Simulation summary

Pt2CdZn [P4/mmm] by r²SCAN => phonon resistivity ρ_ph perpendicular to c at T = 300 K 3.916 micro-ohm cm, c-axis electron-phonon resistivity at 300 K 2.734 micro-ohm cm, dimensionless electron–phonon coupling λ_el-ph 0.149, mean free path l_e of conduction electrons at 300 K 35.99 nm
HfSc2Ru3 [P4/mmm, #123] by PBEsol (remark: doubtful) => phonon resistivity ρ_ph perpendicular to c at T = 300 K 5.936 micro-ohm cm, dimensionless electron–phonon coupling λ_el-ph 0.244